Computed values

- LiRh4Al3 [Im-3m]: r2SCAN shear modulus G 112 GPa, Young's modulus E 281 GPa
- tetragonal W$_{2}$Al [I4/mmm, no. 139], (001) surface, slab: large: the study of adsorption in BEEF-vdW (on RPBE's structures) BEEF-vdW ensemble uncertainty in the H adsorption energy 0.12 eV
- SrBiO2(NO3) [Cm], (111) surface: r2SCAN surface energy 0.5 J/m2
- 2H-NbTe$_{2}$: r²SCAN+rVV10 interlayer slip barrier per unit area 2.01 meV Å⁻², interlayer sliding barrier (at the harder gap if there are two) 2.01 meV Å⁻²